A Ga dopant on a Ta site in theta-TaN in P6̄m2 was studied in RPBE (remark: not checked against measurements), where its defect relaxation volume equals 0.9 Å^3, its dE_f/dε for biaxial strain in the (001) plane, tension positive equals 20 meV/% and its dE_f/dε (uniaxial stress ∥ [100], tensile ε > 0) equals 7 meV/%.
Within DFT (r2SCAN), a Br substitutional in cubic Mo in Im3̄m is found to have a relaxation volume in a 216-site supercell of 1.6 Å^3, a minimum interatomic distance between the defect atom and Mo of 2.75 Å and a Q_Bader(Br), defect atom of -0.71 e.